Calculated properties

Calculations on fluorite-type barium chloride with DFT-PBEsol yield a Voigt–Reuss–Hill shear modulus of 13.13 GPa, a Hill Young's modulus E$_{H}$ of 34.86 GPa, a C11 of 56.78 GPa, a C12 of 22.14 GPa and a C44 of 10.90 GPa.
With DFT-PBE, we obtain for Ag$_{3}$Co [P$\bar{6}$m2] (biaxially strained by -1% in the (0001) plane) a net magnetization of 0.44 μB/atom.
Calculations on ReMoS$_{2}$Se$_{2}$ [P$\bar{6}$m2] (biaxially strained by +0.8% in the (0001) plane) with PBE+D3(BJ) yield a DOS near E$_{F}$ (about ±0.2 eV) of 0.427 states/eV per atom, an energy relative to the unstrained structure of 1.269 meV/atom and an avg. in-plane stress (+ = tension) of 1.340 GPa.
Calculations on VTaTe4 [P2/m] with PET-OMat-S (machine-learned potential) (remark: doubtful: it relaxed to a cell whose proportions differ from the given one's by over 8%; without LO-TO splitting) yield a highest phonon wavenumber at q = 0 (without LO–TO splitting) of 262 1/cm.
Calculations on SiGa [P6$_{3}$mc] with DFT-PBEsol yield a DOS near E$_{F}$ (about ±0.2 eV) of 0.372 states/eV per atom, a Fermi-surface average of v$_{F}$ of 9.323 10⁵ m/s and an E − E(I$\bar{4}$m2) of 96.23 meV/atom.
With DFT-PBE, we obtain for SnCdF$_{6}$ [R$\bar{3}$] (biaxially strained by +3% in the (0001) plane) an energy relative to the unstrained structure of 1.290 meV/atom and an avg. in-plane stress (+ = tension) of 0.407 GPa.
With DFT (LDA), we obtain for a sheet of Re2SSe3 a DOS near E$_{F}$ (about ±0.2 eV) of 0.232 states/eV per atom.
With AM05, we obtain for TiHf$_{2}$N$_{3}$ [C2/m] a DOS near E$_{F}$ (about ±0.4 eV) of 0.337 states/eV per atom.
With DFT-PBEsol, we obtain for TiZr$_{2}$HfO$_{8}$ [Pm] (uniaxially strained by +3.6% along [100]) a calculated E$_{g}$ of 3.26 eV.
With DFT-PBE, we obtain for In$_{2}$CTe [R$\bar{3}$m] (at 1 GPa) a DOS near E$_{F}$ (about ±0.2 eV) of 0.337 states/eV per atom and a Fermi-surface average of v$_{F}$ of 7.971 10⁵ m/s.
Calculations on zinc blende ZnS [F$\bar{4}$3m] (biaxially strained by +1% in the (001) plane) with GW (G₀W₀@LDA) yield a calculated E$_{g}$ of 3.30 eV. When unstrained ZnS (zinc blende, F-43m) is measured, the band gap is 3.7 eV.
With DFT-PBEsol, we obtain for SnK$_{2}$GeCl$_{6}$ [Pm] (biaxially strained by +0.75% in the (100) plane) a calculated E$_{g}$ of 2.73 eV.
With RPBE, we obtain for Ti$_{3}$Hf [P$\bar{6}$m2] a DOS near E$_{F}$ (about ±0.2 eV) of 1.067 states/eV per atom and a Fermi-surface average of v$_{F}$ of 2.516 10⁵ m/s.
With DFT-PBEsol, we obtain for 21R-SiC [R3m] (-1% biaxial strain in the (0001) plane) a lattice parameter a of 3.050 Å, a unit-cell edge length c of 53.01 Å, a ρ of 3.274 g/cm^3, a mean nearest-neighbor separation of 1.872 Å, a d$_{min}$(Si–first shell) of 1.872 Å and a first-shell Si bond distance (max.) of 1.892 Å. As measured, unstrained SiC (21R, R3m) has a = 3.08, c = 52.89 Å. As measured, unstrained SiC (4H, P63mc) has a density of 3.16 g/cm³.
Calculations on a sheet of MoWS$_{4}$ with revPBE yield an ionization potential (IP) of 5.74 eV.
Calculations on AlMn$_{3}$C [Pm$\bar{3}$m] with revPBE yield a DOS near E$_{F}$ (about ±0.2 eV) of 0.739 states/eV per atom, a degree of spin polarisation around E$_{F}$ of -41.73 % and a maximum local spin moment of 1.342 μB. As measured, AlMn3C (Pm-3m) has an ordered moment of 1.25 μB (perovskite type, for Mn).